According to HSE06 hybrid DFT, Cd<sub>2</sub>Mg<sub>3</sub>S<sub>2</sub>Te<sub>3</sub> (R3m, No. 160) (remark: without LO-TO splitting) has a highest-frequency Γ mode without LO–TO splitting of 312 cm-1.
According to r2SCAN meta-GGA, Sr4ZnIn (P4/mmm) (remark: without LO-TO splitting) has a highest-frequency Γ mode without LO–TO splitting of 110 cm-1.
According to PET-OMAD-S (machine-learned potential), strontium pernitride (SrN<sub>2</sub>) (I4/mmm, No. 139) (remark: without LO-TO splitting) has a highest-frequency Γ mode without LO–TO splitting of 1555 cm-1.
At the r2SCAN meta-GGA level, Na2ThAs2 (P-3m1) (+2.4% biaxial strain in the (11-20) plane, other dimensions held) (remark: without LO-TO splitting) shows a highest-frequency Γ mode without LO–TO splitting of 186 cm-1.